DFT results

With rev-vdW-DF2, we obtain for solid W(C5H4tBu)2O (molecular solid, C2/c, 2 f.u. per primitive cell, assumed isostructural with the molybdenum analogue) a mean W-O bond length of 1.758 Å, a mean W-C bond length of 2.378 Å, a shortest intermolecular O-H contact of 2.37 Å, a shortest intermolecular O-C contact of 3.11 Å and a shortest intermolecular H-H contact of 2.25 Å. With r2SCAN+rVV10, we obtain for the reaction O-H* + O-InMe2* → (O)2InMe* + CH4 (later ligand exchange; following O-H* + InMe3 → O-InMe2* + CH4; the grafted In is bonded to one O and one OH of the surface) on rutile SnO2(110), hydroxylated with 4.7 terminal OH/nm² and 4.7 bridging OH/nm² (1.29 nm² supercell) (remark: this method missed its lab check on barriers; sensitive to the slab's thickness) an activation barrier of 1.13 eV and a reverse barrier (from the adsorbed products) of 1.68 eV. Calculations on tetragonal (P42/nmc) Hf0.5Zr0.5O2 with Y on 12.5% of the cation sites and compensating vacancies on 3.12% of the O sites (clamped to the polar phase's (111) plane at +2% biaxial strain, in its own lowest orientation, one quasi-random Hf14Zr14Y4O62 cell) with LDA (remark: not checked against measurements; the tetragonal cell is distorted, and is tetragonal only on average) yield a shortest edge of the pseudocubic cell of 5.092 Å, a middle edge of the pseudocubic cell of 5.104 Å and a longest edge of the pseudocubic cell of 5.138 Å. Calculations on interstitial Ru in wurtzite BeO in P63mc with HSE06 (remark: a lower state may be missing; this method missed its lab check on levels) yield a zero phonon line (hole capture at charge +1) of 5.22 eV, a relaxation energy (hole capture at charge +1) of 1.73 eV, a mean phonon energy (hole capture at charge +1) of 95 meV, a lower bound on the Huang Rhys factor (hole capture at charge +1) of 18.3, a classical barrier to nonradiative capture (hole capture at charge +1) of 1.76 eV and an emission peak if radiative (hole capture at charge +1) of 3.49 eV. Calculations on an ordered monolayer of the silanetriol C11H26O3Si (O-H* + R-Si(OH)3 → O-Si(OH)2R* + H2O, R = undecyl) on α-cristobalite SiO2(101) (4.9 single silanols/nm²) (packing density 4.9 molecules/nm², 2 per supercell) with BEEF-vdW on rev-vdW-DF2 geometries (remark: this kind of calculation missed its lab check; such changes were mostly too negative; the silanes aren't cross-linked) yield a change in work function on coating (the step in the vacuum level, with no band bending) of -0.12 eV. Calculations on an O atom (bonded to 1 In, 1 Ga and 1 Zn; 3.24 Å from the defect) at an O vacancy holding one H (charge -1; as H on metal; the missing O was bonded to 2 In, 1 Ga and 1 Zn; nearest metals Zn at 1.9 Å, In at 2.0 Å, In at 2.5 Å, Ga at 2.6 Å and Zn at 3.2 Å) in a-In–Ga–Zn–O with cation ratio In:Ga:Zn = 2:1:2 with HSE06 on r2SCAN geometries (remark: such values missed their lab check; a learned potential made the glass; metals trap two of the electrons, and in HSE06 such forms are almost never as stable as charge +1) yield a quadrupole coupling C_Q of ¹⁷O of 3.45 MHz. With HSE06 (partly with r2SCAN force constants) + T-matrix and Boltzmann transport, we obtain for As-site F in c-BAs (q = -1, S = 1/2, F relaxed off-site, no electron-phonon scattering, defect density 1e20 cm⁻³) (remark: the same calculation in r2SCAN missed its lab check on dopants that give free carriers; leaves out scattering by the defect's spin or reorientation) a mean phonon-defect scattering rate (1.5 THz) of 1.1 ns⁻¹, a mean phonon-defect scattering rate (2 THz) of 3.6 ns⁻¹, a mean phonon-defect scattering rate (3 THz) of 28 ns⁻¹, a mean phonon-defect scattering rate (4 THz) of 140 ns⁻¹, a mean phonon-defect scattering rate (6 THz) of 93 ns⁻¹ and a mean phonon-defect scattering rate (8 THz) of 89 ns⁻¹. With r2SCAN+rVV10, we obtain for the reaction O-H* + BuCCH → O-(BuCCH·H)* (BuCCH = 1-hexyne) on amorphous HfO2 film surface with an areal OH density of 6.7/nm² (surface cell area 1.19 nm²) (remark: this method missed its lab check on barriers; a lower path may exist; one patch of a glass that a learned potential made) an activation barrier (from the adsorbed state) of 1.58 eV and a transition-state energy (relative to the separated reactants) of 0.59 eV. Calculations on gaseous HfF4(OMe2) (name: (dimethyl ether)tetrafluorohafnium) with ωB97M-V//ωB97X-D3(BJ) yield a change in the cation's energy on relaxing from the neutral's geometry (the cation is in loosely held pieces) of -1.22 eV. With HSE06+rVV10 on r2SCAN+rVV10 geometries, we obtain for one Ag atom on free-standing monolayer h-BN with a single B vacancy, at 2% biaxial tension (remark: the same calculation in r2SCAN+rVV10 missed its lab check) a binding energy (at its deepest site, against the free atom, positive if bound) of 3.66 eV, an energy relative to the free atom (at the transition state for passing through) of -2.36 eV, an energy relative to an adatom on the pristine sheet (at its deepest site) of -3.48 eV and an energy relative to an adatom on the pristine sheet (at the transition state for passing through) of -2.17 eV. With rev-vdW-DF2, we obtain for cyclo[C(CCH)CCHCHCH] adsorbed on Ni/Si-terminated NiSi(111) (remark: this method missed its lab check) a formation energy (against CH4(g) and H2(g)) of 7.76 eV. With r2SCAN, we obtain for Tl-doped Ge (Fd-3m, 3.12 at.% substitutional Tl, 1.4×10²¹ cm⁻³) (periodically repeated neutral dopants, lattice constants fixed at the undoped r2SCAN values, no SOC, L-point conduction band edge) (remark: the same calculation in HSE06 missed its lab check; the band edge that is followed isn't the host's outermost in this method) a calculated change in the band gap (undoped host with as many holes in jellium) of 0.015 eV.